DFT results

MoN in No. 194, uniaxial [11-20] strain of +0.8%
functional: SevenNet-0 (machine-learned potential)
E_strained − E_unstrained: 0.463 meV per atom
uniaxial stress (tension positive): 1.782 GPa

Al6Ru3Ti in No. 38, external pressure of 5 GPa
functional: PBE
average DOS within approximately ±0.2 eV of the Fermi level: 0.405 states/eV per atom